| Crystal | Space group | Case | Method | Remark | Result |
|---|---|---|---|---|---|
| luzonite Ga3AlAs4 | P-43m | Na on Al's site, an ordered alloy, in the growth that favours it most, with chemical potentials relative to the elements of -0.85 eV for Na and -1.07 eV for Al | r²SCAN with HSE06 band edges + a polaron self-interaction correction | not checked against measurements | defect formation energy at the valence band maximum (q = -1) 3.00 eV; midgap formation energy 2.16 eV |
| zinc-blende ZnSe | F-43m | interstitial O, with the pure elements as reservoirs | HSE06 | a lower state may be missing; not checked against measurements | defect formation energy at the valence band maximum (q = +1) 0.37 eV |
| orthorhombic SrBi2Ta2O9 | #36 | In substitutional on Bi (InBi), dopant-favourable growth limit, (Δμ_In, Δμ_Bi) = (-2.98, -1.73) eV with respect to the elements | r²SCAN with HSE06 band edges | a lower state may be missing; not checked against measurements | defect formation energy at the valence band maximum (q = -1) 4.55 eV; defect formation energy at the valence band maximum (q = -2) 7.79 eV |
| monoclinic ordered Ga0.125Al0.875N | #8 | B substitutional on Al (BAl), chemically ordered alloy, 4b position with a first shell of 4 N at a mean radius of 1.89 Å, growth most favourable to this defect, μ − μ_element = -1.45 eV for B and -1.96 eV for Al | r²SCAN with HSE06 band edges + a polaron self-interaction correction | not checked against measurements | defect formation energy at the valence band maximum (q = +1) 1.19 eV |